DFT-PBE gives trigonal Mg2PCl in P3m1 a lowest q = 0 optical phonon frequency ν_opt (minus sign if imaginary) of 75.01 cm^-1, a mean clamped-ion dielectric constant of 5.400 and a mean long-wavelength refractive index of 2.324.